Simulation summary

According to DFT-r2SCAN, heavily magnesium-doped 4H-SiC (P6_3mc) with 1.56% silicon-site substitution (7.6×10²⁰ cm⁻³) (periodic array of neutral dopants, site beside 4 C (quasi-cubic), at the undoped r2SCAN lattice, a competing form, moved to the site beside 4 C (hexagonal), site symmetry 3m) (remark: not checked against measurements) has a total-energy difference from the preferred dopant configuration with site point group 3m of 0.05 eV, an average first-shell distance around magnesium of 2.098 Å, a shortest nearest-neighbour bond length at the magnesium atom of 2.094 Å, a max. Mg NN distance of 2.109 Å, a shift of Mg away from its nominal lattice site of 0.00 Å and a total magnetic moment per dopant of 2 μB.